Calculated properties

bare Ru(0001), surface Ru atom (bonded to H and 9 Ru, and to C of the adsorbate; level with the adsorbate-free surface's top heavy atom) beside intact adsorbed Ru(EtCp)2, coverage 0.99 per nm² by r2SCAN on r2SCAN+rVV10 geometries (remark: at best metastable, as a reacted form is lower) => atoms-in-molecules (AIM) charge on Ru in the ground state -0.01 e, net Bader charge of the core-ionized ruthenium atom, core-hole charge included -0.28 e
pristine RuAl(110), surface Ru atom (bonded to H, 6 Al and 4 Ru; level with the adsorbate-free surface's top heavy atom) beside reacted dicobalt hexacarbonyl tert-butylacetylene (split into C10H9Co2O4 (on Al and Ru), 2 × CO (on Ru) and H (on Ru)), areal coverage of 1.00 per square nanometer by r2SCAN on r2SCAN+rVV10 geometries (remark: other products may be lower) => atoms-in-molecules (AIM) charge on Ru in the ground state -1.59 e, net Bader charge of the core-ionized ruthenium atom, core-hole charge included -1.48 e
excess Ru atom dissolved in fluorosilicate glass (SiOF) at 7% F, total charge +1, sample mean over the set of cells by DFT (r2SCAN) (remark: the glass is a bond-switching model) => QTAIM charge of Ru at the start of migration 0.81 e, N↑ − N↓ in the initial state of migration 3 μB, nearest-neighbor distance of Ru in the initial state of migration 2.32 Å, deformation energy of the glass, initial site of the hop 0.41 eV
NiSi [Pnma], Ru on Ni's site by DFT (r2SCAN) => QTAIM atomic charge q(Ru) -1.08 e, atomic magnetic moment of ruthenium 0.0 μB, defect relaxation volume 4.8 Å^3, closest Ru-Si contact 2.31 Å, closest Ru-Ni contact 2.68 Å